First-principles data

Within r²SCAN+rVV10, MoO2Cl2 adsorbed on a full inhibitor layer of butanethiol (bound by BuSH → C4H9S* + H*; 0.8 per nm²) on bare noncrystalline HfO2 (supercell area of 1.19 nm²) (remark: one patch of a glass that a learned potential made) is found to have a shortest distance from the molecule's Cl to the surface's Hf of 2.77 Å, a shortest distance from the molecule's O to the surface's Hf of 2.13 Å, a shortest distance from the molecule's Mo to the surface's O of 1.95 Å, a height of the precursor's Mo above the undisturbed layer's top heavy atom of -0.5 Å and a net Bader charge of the adsorbed molecule of -0.20 e.